DFT results

1. a-HfO2 slab with 6.7 surface OH per nm², reaction O-H* + Hf(NO3)4 → O-Hf(NO3)3* + HNO3 at a full inhibitor layer of aniline (bound by aniline + OH* → C6H6N* + H2O; 4.2 per nm²), 1.19 nm² supercell, gas pressure 10 Pa: transition-state theory on HSE06-D3(BJ)//r²SCAN+rVV10 (remark: not checked against measurements; a surface atom is drawn up, over an unknown barrier; from a constrained structure, not a true saddle; its electronic state is in doubt; one patch of a glass that a learned potential made; the top may be a constrained point on the way into the layer; with estimated vibrations) log10 of the net turnover frequency in s⁻¹ at 150 °C, neglecting competing reactions -30.5, log10 of the net turnover frequency in s⁻¹ at 250 °C, neglecting competing reactions -25.4, log10 of the net turnover frequency in s⁻¹ at 350 °C, neglecting competing reactions -21.9
2. clean W(110) surface, reaction Hf(NMe2)4 → Hf(NMe2)3* + NMe2* (Hf(NMe2)4 = tetrakis(dimethylamido)hafnium) at a full inhibitor layer of 1-hexene (bound by BuCHCH2 → C6H11* + ½ H2; 3.4 per nm²), 1.48 nm² supercell, gas pressure 10 Pa: transition-state theory on r²SCAN+rVV10 (remark: not checked against measurements; from a constrained structure, not a true saddle; the final products' energy is unknown; with estimated vibrations) log10 of the net turnover frequency in s⁻¹ at 150 °C, neglecting competing reactions -42.9, log10 of the net turnover frequency in s⁻¹ at 250 °C, neglecting competing reactions -36.1, log10 of the net turnover frequency in s⁻¹ at 350 °C, neglecting competing reactions -31.4
3. clean Ru(0001) surface, reaction Ir(acac)3 → C15H20IrO6* + H* (by C-H scission; Ir(acac)3 = tris(acetylacetonato)iridium) at a full inhibitor layer of (dimethylamino)trimethylsilane (bound by SiMe3(NMe2) → SiC5H14N* + ½ H2; 1.9 per nm²), less one molecule per cell,, 1.57 nm² supercell, gas pressure 10 Pa: transition-state theory on optB88-vdW//r²SCAN+rVV10 (remark: not checked against measurements; assumes that the H is carried off; with estimated vibrations) log10 of the net turnover frequency in s⁻¹ at 150 °C, neglecting competing reactions 4.1, log10 of the net turnover frequency in s⁻¹ at 250 °C, neglecting competing reactions 4.0, log10 of the net turnover frequency in s⁻¹ at 350 °C, neglecting competing reactions 3.5
4. a-SiO2 slab with 4.1 surface OH per nm², reaction O-H* + Ru(tmm)(CO)3 → O-Ru(CO)3(tmm·H)* (Ru(tmm)(CO)3 = tricarbonyl(trimethylenemethane)ruthenium) at a full inhibitor layer of (dimethylamino)dimethyl(octyl)silane (bound by SiMe2(nOct)(NMe2) + H* → SiC10H23* + C2H7N; 2.8 per nm²), less one molecule per cell,, 1.45 nm² supercell, gas pressure 10 Pa: transition-state theory on ωB97M-V//r²SCAN+rVV10 (remark: not checked against measurements; one patch of a glass that a learned potential made; the product can fall back, so it assumes a further step that takes 1 s; the reference layer relaxed to a lower form; the slab has a lower form; with estimated vibrations) log10 of the net turnover frequency in s⁻¹ at 150 °C, neglecting competing reactions -12.7, log10 of the net turnover frequency in s⁻¹ at 250 °C, neglecting competing reactions -10.8, log10 of the net turnover frequency in s⁻¹ at 350 °C, neglecting competing reactions -11.0